Simulation summary

| Crystal | Symmetry | Case | Functional | Result | experimental value |
|---|---|---|---|---|---|
| BiNaO2 | C2/c, #15 | - | r2SCAN | D_calc 7.07 g/cc; energy above the lowest-energy combination of other phases -19 meV/atom; energy of cohesion 3.74 eV per atom | - |
| CdS5Zn4 | P3m1, #156 | - | r2SCAN | V/N 20.7 A^3/atom | - |
| GeSb4Se4 | P-3m1 | (10-13) surface | r2SCAN+rVV10 | work function Φ 4.49 eV | - |
| La3N6V2 | I4/mmm, #139 | - | r2SCAN | total magnetic moment per atom 0.00 μ_B/atom | - |
| (10-12) Mn3SiW2 surface | P6_3/mmc, #194 | - | r2SCAN | surface energy per unit area 2.83 J m-2 | - |
| α-germanium monosulfide | - | light: sun, lifetime: 1, gap: HSE06, bands: semilocal | AMSET (on r2SCAN's bands) | μ_n in the cell 177.6 cm2/V·s; hole mobility in the cell 87.1 cm2/V·s | - |
| fluorite-type cobalt disilicide | - | - | r2SCAN | shear modulus 80 GPa; Young's modulus E 212 GPa | Young's modulus = 160 GPa |
| BaSr2MgO4 | Cmmm | - | r2SCAN | shear modulus 43 GPa; Young's modulus E 113 GPa | - |
| CoFe3 | P4/mmm, #123 | - | r2SCAN | V/N 11.5 A^3/atom | - |
| In2P4SnZn | I-4, #82 | - | r2SCAN | energy released on O2 uptake 6.39 eV per molecule; first-step gravimetric O2 capacity 23.8 % | - |
| Mn7Fe | Im-3m | - | r2SCAN | shear modulus 59 GPa; Young's modulus E 147 GPa | - |
| ScMoSi | P-62m | (0001) surface | r2SCAN | surface energy per unit area 2.04 J m-2 | - |
| (11-20) rhombohedral bismuth ferrite surface | R3c, #161 | - | r2SCAN+U | surface energy per unit area 1.14 J m-2 | - |
| (010) LiN3Si2 surface | Cmc2_1, #36 | - | r2SCAN+rVV10 | surface energy per unit area 2.32 J m-2 | - |
| (011) monazite-type lanthanum arsenate surface | P2_1/c, #14 | - | r2SCAN | surface energy per unit area 0.56 J m-2 | - |
| O10Sc2Se3 | P2_1/c, #14 | - | r2SCAN+rVV10 | D_calc 3.74 g/cc; energy above the lowest-energy combination of other phases -19 meV/atom; energy of cohesion 4.89 eV per atom | - |